DFT results

Task: estimate the a mean-field microkinetic model on r²SCAN+rVV10//rev-vdW-DF2 (worse than guessing on published processes) result for thermal ALD of molybdenum films on Mo(321) from MoO₂I₂, with B₂H₆ as the second reactant (doses: 10 Pa for 2 s then 100 Pa for 10 s, with 5 s purges) (remark: this model missed its lab check; every site acts as a step edge in the model; saturation is unsure, as dense layers rebuild the surface; no growth of Mo, with solid B6O favoured; that may be false, as this functional puts deposition too far uphill; not yet steady).
Answer: net Mo GPC at 200 °C 0.034 atoms/nm²